Simulation summary

compound  system  method  remark  Q_Bader of Zn (ground state) [e]  Zn Bader charge (core-hole state, incl. hole charge) [e]
hydroxylated wurtzite ZnO(0001) (5.6 bridging OH/nm²)  surface Zn atom (bonded to 3 O, and to N of the adsorbate; 1.1 Å below the adsorbate-free surface's top heavy atom) beside the adsorbed product of the step O-H* + Sn(iPr)(NMe2)3 → O-Sn(iPr)(NMe2)2* + HNMe2, coverage = 0.92/nm2  r²SCAN on r²SCAN+rVV10 geometries  the slab has an unscreened polarization field; the product may have lower forms  1.27  1.84